With rev-vdW-DF2, we obtain for trigonal Sc<sub>2</sub>Ge<sub>2</sub>Te<sub>5</sub> (space group P-3m1, No. 164) (under an applied pressure of 2 GPa) a reciprocal of the direction-averaged inverse hole effective mass of 0.499 m_0.

Calculations on orthorhombic ZnSiN<sub>2</sub> (space group Pna2<sub>1</sub>, No. 33) (+1.5% uniaxial deformation along [100]) with mBJ yield a reciprocal of the direction-averaged inverse hole effective mass of 1.394 m_0.

Calculations on trigonal SiH (space group P-3m1, No. 164) ((0001)-plane biaxial strain: -3%, cell clamped out of plane) with DFT-r2SCAN (remark: doubtful) yield a reciprocal of the direction-averaged inverse hole effective mass of 0.279 m_0.

Calculations on monoclinic LiPSe<sub>2</sub> (space group Cc, No. 9) (keeping the LiAsSe<sub>2</sub> lattice) with PBE+D3 (remark: doubtful) yield a reciprocal of the direction-averaged inverse hole effective mass of 0.633 m_0.

With DFT-PBE, we obtain for cubic BaTiO<sub>3</sub> (+2% uniaxial deformation along [001], cell otherwise fixed) (remark: doubtful) a reciprocal of the direction-averaged inverse hole effective mass of 1.218 m_0.

Calculations on SrAl6ZrO12 (space group C2) (-2% biaxial strain in the (100) plane) with DFT-PBE yield a reciprocal of the direction-averaged inverse hole effective mass of 2.330 m_0, an E(ε) − E(0) of 6.220 meV per atom and a mean biaxial stress (tension positive) of -3.914 GPa.

Calculations on monoclinic ordered Ge<sub>0.5</sub>Si<sub>2.5</sub>N<sub>4</sub> (space group Pm, No. 6) ((001)-plane biaxial strain: +3%) with DFT-PBEsol yield a reciprocal of the direction-averaged inverse hole effective mass of 1.039 m_0, an E(ε) − E(0) of 25.12 meV per atom and a mean biaxial stress (tension positive) of 12.17 GPa.

With DFT (LDA), we obtain for trigonal Sr<sub>2</sub>Bi<sub>2</sub>Se<sub>5</sub> (space group P-3m1, No. 164) a reciprocal of the direction-averaged inverse hole effective mass of 0.321 m_0.